formula	symmetry	case	functional	remark	result
RuCu3Al4	Cmmm	-	DFT-r2SCAN	-	formation energy -0.41 eV per atom
Rh2Ni3	Immm	-	optB88-vdW	-	N(E) within ~0.2 eV of EF 1.966 states/eV per atom; spin polarisation near the Fermi level -6.61 %; maximum spin magnetic moment on a single atom 0.495 μ_B
In2AlBN4	Amm2	-	PET-OMAD-S (machine-learned potential)	-	minimum optical phonon frequency ω_min at the Γ point (imaginary modes negative) -311.6 cm⁻¹
HfPd2Si	P63/mmc	-	DFT (LDA)	-	N(E) within ~0.2 eV of EF 0.644 states/eV per atom
CdSO4	Cmcm	-	DFT-PBEsol	-	θD from the mean sound velocity 354.4 K
2H-ScCuO2	P63/mmc	+2.25% shear strain between [0001] and [11-20]	DFT-r2SCAN	without LO-TO splitting	highest Γ-point phonon frequency 749 cm⁻¹
Sr2CdSb2	Cmc21	-0.5% uniaxial strain along [001]	DFT-r2SCAN	-	strain energy 0.070 meV per atom; uniaxial tensile stress (negative in compression) -0.138 GPa
TiSi2-type TiGe2	-	+2% biaxial strain in the (100) plane	MS-PBEl	-	N(E) within ~0.2 eV of EF 0.382 states/eV per atom; strain energy 11.28 meV per atom; mean in-plane stress σ∥ (positive = tensile) 5.241 GPa